First-principles data

monoclinic InGaNAs in Pm, no. 6 (uniaxial strain ∥ [010]: +0.5%) was studied in PBEsol, where its length of lattice vector a equals 6.074 Å, its lattice parameter b equals 3.679 Å, its c-axis lattice parameter equals 6.658 Å, its density equals 6.105 g/cc, its mean distance to the closest neighbouring atom equals 2.145 Å and its shortest center-to-vertex distance in the Ga coordination polyhedron equals 1.980 Å.

Within optB88-vdW, rhombohedral SrFe₂HfO₆ (strontium iron hafnium oxide) in R3, no. 146 is found to have a net spin moment of 0.00 μB/atom.

Within LDA, hexagonal cesium magnesium chloride (ε_biax = -3% in the (0001) plane) is found to have a total energy per atom referenced to zero strain of 11.44 meV per atom and a half-trace of the in-plane stress tensor (compression negative) of -2.695 GPa.

Within PET-OMat-S (machine-learned potential), Ga5NP3As in Cm is found to have a G_VRH of 51.14 GPa and a Young's modulus (Voigt–Reuss–Hill average) of 126.2 GPa.

Within PBE+D3, LiCuS in P63/mmc (+3% biaxial strain in the (0001) plane) is found to have a hole effective mass (harmonic mean over directions) of 0.281 mₑ, a total energy per atom referenced to zero strain of 18.73 meV per atom and a half-trace of the in-plane stress tensor (compression negative) of 6.463 GPa.

Within PBEsol, Li3Ag3PAs in P3m1 (at 10 GPa) is found to have a DOS within ~0.2 eV of E_F of 0.062 states/eV per atom.

Within HSE06@PBE, a freestanding sheet of AgBiCl₄ (silver bismuth chloride) (uniaxial strain of +4% parallel to the shortest primitive vector) is found to have an ionization energy of 7.47 eV.

Within PBEsol, InGa3P4 in P-4m2 (on the lattice of InGa3As4) is found to have a G_VRH of 40.78 GPa, a Young's modulus (Voigt–Reuss–Hill average) of 93.73 GPa, an elastic stiffness constant C11 of 103.4 GPa, an elastic stiffness constant C12 of 5.51 GPa and an elastic stiffness constant C13 of 23.95 GPa.

Within PBE, cubic intermetallic CuAl in Pm3̄m, no. 221 is found to have a density of 5.607 g/cc, a mean distance to the closest neighbouring atom of 2.592 Å, a length of lattice vector a of 2.993 Å and a ⟨d⟩ from the Cu site to its 8 NNs of 2.592 Å. Experimentally, CuAl (η, C2/m) has a density of 5.31 g/cm³.

PbSnO2 in P4mm (-1% uniaxial strain along [001]) was studied in PBE+D3(BJ), where its softest optical mode frequency at q = 0 (negative if unstable) equals 97.72 cm⁻¹.

Within r²SCAN, tetragonal GeSi₇ in P4̄m2, no. 115 is found to have a length of lattice vector a of 3.864 Å, a c-axis lattice parameter of 10.93 Å, a density of 2.739 g/cc and a mean distance to the closest neighbouring atom of 2.362 Å.

half-Heusler titanium nickel tin ((001) biaxial strain, ε_∥ = +2.25%, ε_⊥ = 0) was studied in GW (G0W0@PBE), where its calculated band gap equals 0.61 eV.

Within r2SCAN+rVV10, orthorhombic intermetallic Co₇FeNi₈ in Fmmm, no. 69 (remark: doubtful: it includes the strain energy of another functional's geometry) is found to have a formation energy from the elements of -0.04 eV per atom.

Within PBEsol, hexagonal intermetallic Hf₆WGa₂ in P6̄2m, no. 189 is found to have a DOS within ~0.2 eV of E_F of 0.705 states/eV per atom.

Within PET-MAD-S 1.6+D3(BJ) (machine-learned potential), trigonal SnZrSSe₃ in P3m1, no. 156 is found to have a V/N of 25.2 Å³/atom.

tetragonal LaCo₂B₂ (lanthanum cobalt boride) in I4/mmm, no. 139 (ε_biax = -0.8% in the (001) plane) was studied in PBEsol, where its DOS within ~0.2 eV of E_F equals 0.443 states/eV per atom, its total energy per atom referenced to zero strain equals 1.756 meV per atom and its half-trace of the in-plane stress tensor (compression negative) equals -2.681 GPa.